Relaxed structures from a DFT study of interstitial Na at the perfect screw dislocation in ZnTe (F-43m)

They can include metastable forms and reference structures, such as a clean host or a free molecule. Learned potentials proposed many of the starting structures, and made any amorphous part.

The defect in the dipole's cell (NaTe288Zn288, charge +1), relaxed in r2SCAN:
577
Lattice="22.9788 -21.1906 2.1604 22.2197 21.1906 -2.162 0 0 17.2967" pbc="T T T"
Te 14.89 10.074 -0.913
Zn 32.429 11.099 -0.94
Te 29.917 10.247 -0.763
Zn 17.399 10.937 -0.767
Te 17.407 13.575 -0.825
Zn 29.889 7.618 -0.748
Zn 27.394 14.605 -0.661
Te 19.926 6.555 -0.601
Te 27.419 6.682 -0.582
Zn 22.406 7.478 -0.554
Te 22.413 10.121 -0.638
Zn 24.896 11.045 -0.639
Te 24.907 13.69 -0.604
Zn 19.893 14.487 -0.638
Te 19.883 17.128 -0.517
Zn 19.944 3.912 -0.401
Zn 22.354 18.055 -0.43
Te 22.272 20.698 -0.126
Zn 25.075 0.461 0.005
Te 30.022 -0.419 0.059
Zn 17.657 0.365 0.051
Te 15.215 -0.562 0.158
Zn 22.726 -3.125 0.331
Te 27.775 -3.946 0.429
Te 6.095 3.153 0.355
Zn 30.284 -3.096 0.521
Zn 15.244 -3.174 0.577
Zn 8.546 4.098 0.644
Zn 38.731 3.861 0.671
Te 32.838 -7.49 0.832
Te 8.585 6.721 0.764
Te 38.053 -0.596 0.915
Zn 12.75 -6.651 1.005
Te 12.751 -4.024 0.997
Te 11.113 10.14 1.001
Zn 35.364 -6.688 1.108
Te 35.393 -4.033 1.078
Zn 35.676 0.413 1.097
Te 36.109 3.089 1.104
Zn 11.12 7.487 1.115
Zn 33.688 7.577 1.166
Te 33.697 10.209 1.19
Zn 13.634 10.968 1.216
Te 10.221 -7.452 1.295
Zn 37.919 -3.17 1.308
Zn 16.158 14.455 1.311
Te 13.678 2.939 1.403
Te 16.155 6.52 1.42
Te 31.164 6.764 1.397
Te 18.657 10.062 1.416
Zn 28.651 11.113 1.417
Zn 31.083 4.156 1.473
Zn 18.651 7.416 1.534
Te 26.166 10.19 1.518
Zn 21.145 10.978 1.515
Te 21.155 13.622 1.525
Te 28.67 13.754 1.477
Zn 7.67 -3.072 1.557
Zn 16.163 3.859 1.618
Te 23.676 6.616 1.622
Zn 26.149 7.55 1.578
Zn 23.637 14.545 1.568
Te 5.163 -3.937 1.657
Te 23.623 17.191 1.712
Te 21.227 3.037 1.798
Te 28.671 3.159 1.755
Zn 23.687 3.976 1.802
Te 7.432 -0.407 1.967
Zn 40.302 0.259 2.044
Zn 2.495 0.46 2.07
Te 18.916 -0.526 2.238
Te 26.34 -0.439 2.203
Zn 13.818 0.312 2.213
Zn 21.366 0.406 2.166
Zn 28.761 0.546 2.177
Zn 9.693 0.696 2.446
Te 21.599 -18.167 2.513
Zn 24.072 -17.22 2.481
Te 24.001 -3.997 2.518
Zn 18.983 -3.165 2.541
Zn 26.482 -3.084 2.55
Zn 4.822 4.032 2.534
Te 24.05 -14.574 2.662
Zn 26.537 -13.653 2.709
Zn 21.521 -10.21 2.746
Te 21.529 -7.56 2.707
Zn 24.017 -6.648 2.681
Te 16.508 -4.07 2.73
Zn 19.015 -13.776 2.763
Te 19.026 -11.123 2.84
Te 26.55 -11.005 2.759
Te 29.069 -7.446 2.796
Te 31.62 -3.898 2.758
Te 40.052 2.972 2.75
Te 9.858 3.256 2.835
Te 16.501 -14.668 2.948
Zn 29.047 -10.101 2.879
Zn 16.517 -6.705 2.852
Zn 31.585 -6.58 2.948
Zn 14.008 -10.185 3.094
Te 14.011 -7.55 3.132
Zn 11.509 -3.077 3.19
Zn 34.166 -3.136 3.212
Te 36.615 -7.575 3.3
Na 37.558 1.244 3.309
Zn 34.931 4.063 3.323
Te 12.385 6.576 3.333
Te 34.952 6.684 3.295
Te 34.466 -0.45 3.378
Te 14.889 10.073 3.41
Zn 32.429 11.099 3.384
Zn 8.958 -6.551 3.497
Te 39.136 -4.107 3.483
Te 11.649 -0.485 3.46
Zn 12.432 3.924 3.453
Zn 14.902 7.424 3.542
Te 17.406 13.574 3.497
Te 32.385 3.304 3.614
Zn 29.887 7.619 3.577
Te 29.917 10.248 3.561
Zn 17.399 10.936 3.555
Te 8.978 -3.9 3.651
Te 19.925 6.555 3.723
Te 27.417 6.683 3.742
Te 22.412 10.121 3.685
Zn 24.896 11.045 3.685
Te 24.906 13.689 3.72
Zn 19.891 14.489 3.683
Zn 27.394 14.604 3.663
Zn 41.602 -3.17 3.809
Zn 32.26 0.747 3.799
Te 17.471 2.987 3.845
Zn 22.405 7.478 3.77
Te 19.883 17.129 3.801
Zn 3.881 -3.078 3.855
Zn 19.944 3.912 3.922
Zn 27.399 4.05 3.901
Zn 22.354 18.057 3.894
Te 24.955 3.093 3.988
Te 41.531 -0.547 4.21
Te 3.75 -0.434 4.191
Zn 43.975 0.376 4.221
Zn 6.178 0.541 4.184
Te 22.271 20.699 4.188
Zn 25.071 0.461 4.326
Te 22.625 -0.485 4.358
Te 30.054 -0.414 4.382
Zn 17.657 0.365 4.374
Te 15.215 -0.562 4.482
Te 25.336 -18.098 4.619
Zn 20.361 -17.286 4.736
Te 20.249 -4.043 4.715
Zn 22.725 -3.126 4.655
Te 6.094 3.152 4.68
Zn 22.782 -13.717 4.839
Te 27.777 -3.943 4.752
Zn 30.285 -3.094 4.844
Te 20.286 -14.64 4.901
Te 27.8 -14.519 4.872
Te 22.788 -11.068 4.903
Zn 25.28 -10.154 4.914
Te 25.291 -7.502 4.857
Zn 20.268 -6.687 4.867
Zn 27.785 -6.603 4.93
Zn 15.244 -3.174 4.901
Zn 17.778 -10.229 5.02
Te 17.778 -7.587 5.002
Zn 8.544 4.096 4.968
Zn 15.266 -13.726 5.145
Zn 30.288 -13.617 5.062
Te 30.305 -10.976 5.065
Zn 38.769 3.915 5.05
Te 8.584 6.719 5.088
Te 15.267 -11.086 5.225
Te 32.83 -7.499 5.157
Zn 32.825 -10.157 5.282
Zn 12.75 -6.651 5.33
Te 12.751 -4.024 5.321
Te 11.112 10.137 5.326
Zn 35.354 -6.703 5.437
Te 35.372 -4.052 5.411
Zn 11.119 7.485 5.44
Te 38 -0.673 5.529
Te 36.133 3.106 5.474
Zn 33.687 7.576 5.487
Te 33.696 10.208 5.513
Zn 13.632 10.964 5.541
Te 10.221 -7.453 5.618
Zn 37.909 -3.267 5.648
Zn 16.165 14.437 5.647
Zn 35.696 0.449 5.714
Te 13.678 2.939 5.727
Te 16.155 6.519 5.744
Te 31.163 6.763 5.719
Te 18.657 10.061 5.739
Zn 28.65 11.113 5.742
Zn 31.077 4.155 5.794
Te 26.165 10.189 5.842
Zn 21.144 10.979 5.839
Te 21.154 13.623 5.846
Te 28.67 13.754 5.801
Zn 7.669 -3.073 5.881
Zn 16.163 3.858 5.942
Te 23.676 6.615 5.946
Zn 18.651 7.416 5.857
Zn 26.149 7.549 5.903
Zn 23.636 14.545 5.892
Te 5.162 -3.938 5.981
Te 23.622 17.191 6.036
Te 21.226 3.037 6.122
Te 28.666 3.159 6.077
Zn 23.687 3.976 6.126
Te 7.432 -0.408 6.29
Zn 2.493 0.46 6.388
Te 26.336 -0.441 6.52
Zn 13.818 0.311 6.537
Zn 40.184 0.302 6.547
Zn 21.366 0.406 6.491
Zn 28.756 0.545 6.487
Te 18.916 -0.526 6.562
Zn 24.062 -17.227 6.813
Te 24 -3.997 6.841
Zn 9.693 0.695 6.77
Te 21.59 -18.178 6.862
Zn 18.982 -3.165 6.865
Zn 26.481 -3.085 6.873
Zn 4.821 4.032 6.859
Te 24.045 -14.58 6.988
Zn 26.533 -13.658 7.034
Te 21.53 -7.558 7.031
Zn 24.018 -6.647 7.005
Zn 19.031 -13.768 7.098
Te 26.547 -11.009 7.084
Zn 21.525 -10.207 7.071
Te 29.062 -7.452 7.121
Te 16.507 -4.071 7.054
Te 31.605 -3.91 7.085
Te 40.008 2.943 7.108
Te 19.029 -11.118 7.165
Zn 29.043 -10.106 7.204
Zn 16.517 -6.706 7.176
Te 9.857 3.255 7.159
Te 16.507 -14.639 7.276
Zn 31.578 -6.589 7.276
Zn 14.007 -10.188 7.421
Te 14.011 -7.551 7.457
Zn 11.509 -3.077 7.514
Te 36.616 -7.582 7.625
Zn 34.146 -3.162 7.552
Te 34.947 6.69 7.62
Zn 34.922 4.074 7.701
Te 12.384 6.574 7.657
Te 14.89 10.069 7.735
Zn 32.428 11.099 7.708
Zn 8.958 -6.551 7.82
Te 39.142 -4.136 7.831
Te 11.649 -0.486 7.784
Te 34.367 -0.481 7.769
Zn 12.432 3.922 7.777
Te 17.413 13.562 7.83
Te 32.372 3.312 7.938
Zn 14.901 7.421 7.867
Zn 29.888 7.618 7.902
Te 29.916 10.247 7.884
Zn 17.401 10.927 7.883
Te 8.978 -3.9 7.975
Te 19.925 6.555 8.047
Te 22.412 10.121 8.008
Zn 24.895 11.046 8.009
Te 24.906 13.69 8.043
Zn 19.895 14.484 8.009
Zn 27.393 14.605 7.987
Zn 41.604 -3.18 8.129
Zn 32.192 0.764 8.142
Te 27.417 6.682 8.066
Zn 22.405 7.478 8.094
Te 19.886 17.121 8.127
Zn 3.88 -3.078 8.179
Te 17.471 2.986 8.169
Zn 19.944 3.912 8.246
Zn 27.399 4.049 8.227
Zn 22.352 18.056 8.219
Te 24.955 3.092 8.313
Te 3.748 -0.434 8.511
Zn 43.998 0.381 8.544
Zn 6.177 0.541 8.507
Te 22.282 20.698 8.515
Te 41.575 -0.569 8.564
Zn 25.074 0.46 8.648
Te 22.627 -0.485 8.682
Te 30.006 -0.422 8.71
Zn 17.657 0.365 8.698
Te 15.214 -0.562 8.806
Te 25.335 -18.099 8.946
Te 20.249 -4.043 9.039
Zn 22.725 -3.126 8.979
Te 6.094 3.152 9.004
Zn 20.285 -17.31 9.075
Te 27.77 -3.948 9.077
Te 20.282 -14.653 9.232
Te 27.799 -14.519 9.197
Zn 22.774 -13.725 9.166
Te 22.784 -11.074 9.228
Zn 25.276 -10.158 9.239
Te 25.287 -7.506 9.182
Zn 20.268 -6.687 9.192
Zn 15.244 -3.174 9.225
Zn 30.278 -3.099 9.173
Zn 17.778 -10.229 9.347
Te 17.778 -7.587 9.327
Zn 27.781 -6.607 9.256
Zn 8.544 4.096 9.292
Zn 30.288 -13.617 9.387
Te 30.305 -10.975 9.389
Zn 38.716 3.843 9.358
Te 8.584 6.719 9.412
Zn 15.269 -13.727 9.496
Te 32.835 -7.496 9.481
Te 15.267 -11.086 9.552
Zn 32.826 -10.154 9.606
Te 12.751 -4.024 9.645
Te 38.047 -0.605 9.621
Te 11.113 10.137 9.65
Zn 12.749 -6.651 9.654
Te 35.394 -4.046 9.735
Zn 35.362 -6.693 9.76
Te 36.132 3.084 9.789
Zn 11.119 7.486 9.763
Zn 33.687 7.58 9.817
Te 33.696 10.212 9.838
Te 10.22 -7.452 9.942
Zn 35.761 0.453 9.934
Zn 13.634 10.964 9.864
Zn 37.92 -3.161 9.968
Te 31.162 6.766 10.046
Zn 16.163 14.453 9.962
Te 13.678 2.938 10.051
Zn 31.077 4.157 10.129
Te 16.156 6.518 10.069
Te 18.658 10.058 10.068
Zn 28.65 11.113 10.066
Te 28.669 13.754 10.125
Zn 7.67 -3.073 10.205
Zn 18.652 7.414 10.184
Zn 26.149 7.549 10.227
Te 26.165 10.19 10.166
Zn 21.146 10.976 10.164
Te 21.157 13.618 10.173
Zn 23.638 14.544 10.217
Te 5.163 -3.937 10.304
Zn 16.164 3.858 10.267
Te 23.676 6.615 10.27
Te 21.226 3.037 10.446
Te 28.665 3.159 10.404
Te 23.626 17.19 10.36
Zn 23.687 3.976 10.451
Te 7.434 -0.407 10.612
Zn 2.5 0.461 10.714
Zn 21.367 0.406 10.814
Zn 28.744 0.546 10.824
Te 18.916 -0.526 10.886
Te 26.327 -0.442 10.851
Zn 13.819 0.311 10.862
Zn 40.124 0.277 10.876
Zn 24.053 -17.228 11.137
Zn 9.695 0.696 11.092
Te 21.583 -18.176 11.181
Te 23.997 -3.999 11.166
Zn 18.982 -3.165 11.189
Zn 26.477 -3.087 11.198
Zn 4.819 4.032 11.182
Te 24.045 -14.58 11.313
Zn 24.015 -6.65 11.33
Zn 19.014 -13.778 11.422
Zn 26.531 -13.658 11.359
Te 26.547 -11.009 11.408
Zn 21.52 -10.212 11.396
Te 21.527 -7.561 11.356
Te 29.064 -7.451 11.445
Te 16.507 -4.07 11.378
Te 31.612 -3.906 11.406
Te 39.997 2.937 11.431
Te 19.026 -11.125 11.49
Zn 29.044 -10.105 11.528
Zn 16.517 -6.705 11.501
Te 9.859 3.256 11.482
Te 16.504 -14.677 11.604
Zn 31.58 -6.585 11.596
Zn 14.007 -10.185 11.747
Te 14.011 -7.549 11.781
Zn 11.509 -3.077 11.838
Te 36.619 -7.582 11.947
Zn 34.156 -3.14 11.862
Te 34.948 6.69 11.944
Te 34.407 -0.468 12.031
Zn 34.943 4.067 11.97
Te 12.386 6.576 11.981
Zn 32.428 11.101 12.032
Zn 8.957 -6.551 12.145
Te 39.138 -4.12 12.138
Te 11.65 -0.485 12.108
Zn 12.433 3.924 12.101
Te 14.89 10.072 12.06
Te 17.41 13.572 12.149
Zn 14.902 7.424 12.191
Zn 29.888 7.62 12.226
Te 29.916 10.248 12.209
Zn 17.4 10.935 12.207
Te 8.978 -3.899 12.3
Te 32.385 3.308 12.26
Te 22.413 10.12 12.335
Zn 24.896 11.045 12.334
Zn 19.896 14.482 12.332
Zn 27.394 14.605 12.312
Zn 41.6 -3.179 12.449
Zn 32.224 0.753 12.441
Te 19.926 6.554 12.373
Te 27.417 6.683 12.391
Zn 22.406 7.478 12.419
Te 24.907 13.689 12.369
Te 19.891 17.12 12.445
Zn 3.883 -3.078 12.503
Te 17.472 2.987 12.494
Zn 22.358 18.056 12.543
Te 24.954 3.093 12.638
Zn 19.945 3.911 12.572
Zn 27.398 4.051 12.552
Te 3.757 -0.433 12.835
Zn 6.185 0.542 12.83
Te 22.29 20.701 12.829
Te 41.57 -0.566 12.877
Zn 43.993 0.382 12.859
Te 22.623 -0.486 13.008
Te 30.027 -0.416 13.031
Zn 17.658 0.365 13.023
Zn 25.067 0.461 12.977
Te 15.215 -0.561 13.131
Te 25.335 -18.099 13.268
Zn 22.724 -3.126 13.304
Te 6.097 3.153 13.326
Zn 20.27 -17.317 13.394
Te 20.248 -4.043 13.364
Te 27.772 -3.947 13.4
Te 27.8 -14.518 13.521
Zn 22.769 -13.727 13.488
Te 25.288 -7.506 13.506
Zn 20.267 -6.688 13.516
Zn 15.244 -3.173 13.55
Zn 30.278 -3.093 13.488
Te 20.279 -14.657 13.553
Te 22.784 -11.075 13.552
Zn 25.275 -10.158 13.562
Zn 27.781 -6.606 13.578
Zn 8.547 4.098 13.616
Zn 30.288 -13.616 13.711
Te 30.306 -10.975 13.713
Zn 17.776 -10.229 13.67
Te 17.777 -7.587 13.651
Zn 38.721 3.849 13.662
Te 8.586 6.721 13.736
Zn 15.27 -13.732 13.805
Te 32.836 -7.495 13.803
Te 15.268 -11.089 13.874
Zn 32.827 -10.153 13.929
Te 38.046 -0.603 13.907
Zn 12.75 -6.65 13.978
Te 12.751 -4.023 13.969
Te 35.397 -4.046 14.048
Te 11.114 10.141 13.974
Zn 35.364 -6.693 14.078
Te 36.133 3.09 14.093
Zn 11.121 7.488 14.087
Zn 33.688 7.58 14.134
Zn 35.759 0.46 14.201
Te 33.696 10.212 14.162
Zn 13.634 10.969 14.189
Te 10.22 -7.451 14.267
Zn 37.922 -3.161 14.279
Zn 16.161 14.456 14.285
Te 13.678 2.939 14.375
Zn 31.081 4.155 14.438
Te 16.156 6.52 14.393
Te 31.164 6.764 14.368
Te 18.657 10.062 14.391
Zn 28.651 11.113 14.391
Te 28.67 13.754 14.45
Zn 7.669 -3.072 14.53
Zn 18.651 7.417 14.507
Te 26.166 10.19 14.491
Zn 21.145 10.978 14.489
Te 21.155 13.622 14.499
Zn 23.637 14.544 14.542
Te 5.163 -3.937 14.63
Zn 16.164 3.859 14.591
Te 23.677 6.615 14.595
Zn 26.15 7.55 14.552
Te 28.668 3.161 14.727
Te 23.624 17.191 14.686
Te 21.227 3.037 14.772
Zn 23.688 3.976 14.777
Te 7.432 -0.407 14.941
Zn 2.51 0.462 15.034
Zn 40.125 0.296 15.149
Zn 21.367 0.406 15.141
Zn 28.75 0.547 15.14
Te 18.916 -0.526 15.211
Te 26.332 -0.441 15.173
Zn 13.819 0.312 15.186
Zn 9.693 0.696 15.42
Te 21.582 -18.175 15.5
Zn 24.052 -17.227 15.458
Te 24 -3.998 15.49
Zn 18.983 -3.165 15.514
Zn 26.48 -3.086 15.522
Zn 4.826 4.035 15.504
Te 24.044 -14.579 15.636
Zn 19.013 -13.777 15.74
Zn 26.531 -13.658 15.682
Te 26.547 -11.009 15.732
Zn 21.52 -10.211 15.719
Te 21.528 -7.56 15.68
Zn 24.016 -6.649 15.653
Te 16.507 -4.07 15.702
Te 31.605 -3.912 15.728
Te 40 2.943 15.743
Te 19.026 -11.123 15.813
Te 29.063 -7.452 15.769
Zn 16.517 -6.705 15.824
Te 9.858 3.256 15.807
Te 16.504 -14.673 15.924
Zn 29.043 -10.106 15.851
Zn 31.579 -6.59 15.919
Zn 14.008 -10.186 16.067
Te 14.011 -7.55 16.105
Zn 34.15 -3.174 16.175
Zn 11.509 -3.076 16.163
Zn 34.931 4.079 16.244
Te 36.618 -7.576 16.271
Te 34.365 -0.483 16.28
Te 12.386 6.577 16.305
Te 34.95 6.695 16.268
Te 11.65 -0.485 16.432
Zn 12.432 3.924 16.425
Zn 8.958 -6.551 16.469
Te 39.136 -4.111 16.458
Zn 14.902 7.425 16.515
Te 8.978 -3.899 16.624
Te 32.385 3.315 16.583
Zn 41.608 -3.207 16.771
Zn 3.881 -3.077 16.829
Zn 32.202 0.765 16.756
Te 17.471 2.987 16.818
Zn 27.401 4.05 16.875
Te 24.957 3.093 16.963
Te 41.609 -0.567 17.132
Te 3.749 -0.433 17.165
Zn 44.04 0.394 17.181
Zn 6.178 0.541 17.158
Te 22.628 -0.485 17.333
Te 25.341 -18.096 17.586
Zn 20.275 -17.311 17.707
Te 20.25 -4.042 17.688
Te 27.802 -14.516 17.844
Zn 22.772 -13.724 17.811
Te 25.289 -7.504 17.83
Zn 20.268 -6.687 17.84
Te 20.28 -14.653 17.874
Te 22.785 -11.073 17.875
Zn 25.277 -10.157 17.886
Zn 27.783 -6.605 17.903
Zn 30.291 -13.614 18.034
Te 30.308 -10.972 18.037
Zn 17.777 -10.228 17.992
Te 17.778 -7.586 17.975
Zn 15.273 -13.728 18.119
Te 15.268 -11.087 18.197
Zn 32.829 -10.15 18.254
